Simulation summary

2H-WSe2, Ta_W-Cl_Se associate by DFT-HSE06 → pairing energy for (Cl_Se–Ta_W) (q = 0) from Cl_Se (q = +1) + Ta_W (q = -1) (energy released on pairing) 0.70 eV